{"formula": "Mg2ZnO3", "sg": "I4/mmm", "case": "+2.4% uniaxial strain along [110]", "xc": "DFT-PBEsol", "remark": "without LO-TO splitting", "ω_max(Γ) [cm^-1]": 560}
{"formula": "tetragonal ZnZr3N4", "sg": "I4/mmm", "xc": "DFT-HSE06", "E_f [eV per atom]": -1.4}
{"formula": "cubic CoAl2", "sg": "Fm-3m", "xc": "GAM", "average volume per atom [Å³/atom]": 15}
{"formula": "orthorhombic Co2Ni3Ru3", "sg": "Immm", "xc": "DFT-PBEsol", "average volume per atom [Å³/atom]": 11}
{"formula": "rhombohedral In2Ga3NAs4", "sg": "R3m", "xc": "PET-MAD-S 1.6 (machine-learned potential)", "min. optical phonon freq. at Γ (imag. as negative) [cm^-1]": 36.47}
{"formula": "monoclinic Ba2AuIn3", "sg": "Cm", "case": "under biaxial strain of -3% in the (001) plane", "xc": "DFT-PBEsol", "average volume per atom [Å³/atom]": 29}
{"formula": "tetragonal Hf2RhAu3", "sg": "P4mm", "case": "ε_[110] = +0.5%, uniaxial", "xc": "DFT-HSE06", "calculated energy gap [eV]": 0.0}
{"formula": "tetragonal K2TeBr4I2", "sg": "I4/m", "case": "under biaxial strain of -1.5% in the (001) plane", "xc": "TPSSh", "calculated energy gap [eV]": 2.4}